DFT results

gaseous Mn(allyl)2; PBE0-D3(BJ) (remark: a ground state's spin is unsure); shortest Mn-C distance (centre to ligand) 1.994 Å; longest Mn-C distance (centre to ligand) 2.152 Å; intrinsic atomic orbital charge on the central Mn 1.07 e; Bader charge on the central Mn 1.05 e